Task: estimate the HSE06 hybrid DFT result for Cd1 Hg1 Se3 Zn1 in No. 156.
Answer: calculated bandgap 0.91 eV

Task: estimate the DFT (PBEsol) result for La3Sn in Pm-3m.
Answer: calculated bandgap 0.00 eV

Q: What does HISS give for Co1 Ni2 Pd1 in No. 160 ((0001)-plane biaxial strain: +1.2%) (remark: doubtful: the cell isn't fully relaxed)?
A: The calculated bandgap is 0.00 eV.

Q: What does LDA (VWN) give for Hf1 Se2 Te2 Ti1 in No. 10 (uniaxial [010] strain of -1%)?
A: The calculated bandgap is 0.00 eV.

Task: estimate the HSE06 hybrid DFT result for Br5 Cd1 Cl1 Rb1 Y1 in No. 1.
Answer: calculated bandgap 4.60 eV

Q: What does HSE06 hybrid DFT give for MgZnSSe in R3m (at 1 GPa)?
A: The calculated bandgap is 2.80 eV.

Task: estimate the r2SCAN+rVV10 result for Cr2 O3 in No. 167 (remark: not the ground state).
Answer: calculated bandgap 2.02 eV
When it is measured, the band gap is 3.4 eV.

Q: What does HISS give for Al1 Mo1 N1 Si1 in No. 186?
A: The calculated bandgap is 0.00 eV.

Task: estimate the r2SCAN+rVV10 result for Al3 As2 In2 Sb3 in No. 44 (cell parameters taken from In₂Ga₃As₂Sb₃).
Answer: calculated bandgap 0.97 eV

Task: estimate the DFT (PBEsol) result for InNbO4 in P2/c.
Answer: calculated bandgap 3.22 eV

Q: What does sX-LDA give for tetragonal SrMoO₄ ((001)-plane biaxial strain: -0.75%)?
A: The calculated bandgap is 5.06 eV.

Task: estimate the HSE06 hybrid DFT result for Ag1 Al1 S3 Zn1 in No. 8.
Answer: calculated bandgap 2.46 eV

Task: estimate the DFT (PBEsol) result for Bi1 Ga1 O3 in No. 8 (6 GPa).
Answer: calculated bandgap 1.91 eV

Q: What does HISS give for In5 N2 P1 Sb2 in No. 12 (remark: doubtful: it relaxed to a cell whose proportions differ from the given one's by over 8%)?
A: The calculated bandgap is 0.00 eV.

Q: What does optPBE-vdW give for TaVSn in Imma (on the lattice of TaVAl)?
A: The calculated bandgap is 0.00 eV.

Q: What does HSEsol give for B2 N1 P1 in No. 156 ((101̄0) in-plane biaxial strain of +3%, no out-of-plane cell relaxation)?
A: The calculated bandgap is 0.94 eV.